Calculated properties

r2SCAN meta-GGA gives Ag3AsSe4 (Pmn2_1) a calculated density of 5.865 g/cc, a mean NN distance of 2.452 Å, an a of 8.085 Å, a unit-cell parameter b of 7.416 Å, a unit-cell edge length c of 6.747 Å and an average bond length from As to its 4 closest atoms of 2.360 Å.

HSE06 hybrid DFT gives Sb substituting for P (site 3 of 3) in Ca2AgCu3P4 (P-4m2) (25% Sb) an average DOS within approximately ±0.4 eV of the Fermi level of 0.255 states/eV per atom.